{"formula": "FeCoO2", "sg": "P3m1", "case": "[0001] axis strained uniaxially by -1.5%", "xc": "PBEsol", "remark": "doubtful", "uniaxial stress (tension positive) [GPa]": -1.282}
{"formula": "Pb2SSe", "sg": "P4/nmm", "case": "[001] axis strained uniaxially by -1.6%", "xc": "PBEsol", "uniaxial stress (tension positive) [GPa]": -2.541}
{"formula": "WMoO6", "sg": "P21", "case": "+2.25% uniaxial strain along [100]", "xc": "PBEsol", "uniaxial stress (tension positive) [GPa]": 2.183}
{"formula": "perovskite Ti3AlN", "case": "[110] axis strained uniaxially by +2%", "xc": "LDA", "uniaxial stress (tension positive) [GPa]": 2.198}
{"formula": "tetragonal CrB", "sg": "I4_1/amd", "case": "uniaxial ε_[100] = -1.5%, ε_⊥ = 0", "xc": "PBEsol", "remark": "doubtful", "uniaxial stress (tension positive) [GPa]": -9.341}
{"formula": "MnNi", "sg": "Amm2", "case": "uniaxial ε_[010] = +3%, ε_⊥ = 0", "xc": "PBEsol", "remark": "doubtful", "uniaxial stress (tension positive) [GPa]": 5.869}
{"formula": "LaCu2Si2", "sg": "I4/mmm", "case": "+3% uniaxial strain along [110]", "xc": "PBEsol", "remark": "doubtful", "uniaxial stress (tension positive) [GPa]": 3.872}
{"formula": "Cs2PdF6", "sg": "Fm-3m", "case": "[111] axis strained uniaxially by +1%", "xc": "r²SCAN", "uniaxial stress (tension positive) [GPa]": 0.201}
{"formula": "Ti4Co5Ni", "sg": "P4/mmm", "case": "+1.6% uniaxial strain along [100]", "xc": "PBE", "uniaxial stress (tension positive) [GPa]": 1.873}
{"formula": "CdSiSe2", "sg": "P-6m2", "case": "uniaxial ε_[0001] = -3%, ε_⊥ = 0", "xc": "rev-vdW-DF2", "uniaxial stress (tension positive) [GPa]": -2.663}
{"formula": "Cd3TeS2", "sg": "Cmc2_1", "case": "uniaxial ε_[100] = +3.6%, ε_⊥ = 0", "xc": "r²SCAN", "uniaxial stress (tension positive) [GPa]": 2.560}
{"formula": "WMo3SeTe7", "sg": "P3m1", "case": "[11-20] axis strained uniaxially by -3%", "xc": "rev-vdW-DF2", "uniaxial stress (tension positive) [GPa]": -4.296}
{"formula": "Hf2ZrTaO8", "sg": "Amm2", "case": "uniaxial ε_[010] = -4.5%, ε_⊥ = 0", "xc": "PBEsol", "uniaxial stress (tension positive) [GPa]": -17.82}
{"formula": "CuHfN2", "sg": "P3m1", "case": "[0001] axis strained uniaxially by -4.5%", "xc": "LDA", "remark": "doubtful", "uniaxial stress (tension positive) [GPa]": -13.88}
{"formula": "Li2PbSn", "sg": "P4/mmm", "case": "[110] axis strained uniaxially by +1.5%", "xc": "vdW-DF-cx", "uniaxial stress (tension positive) [GPa]": 0.645}
{"formula": "β-Sn3N4", "sg": "P63/m", "case": "-4.5% uniaxial strain along [0001]", "xc": "PBEsol", "uniaxial stress (tension positive) [GPa]": -10.88}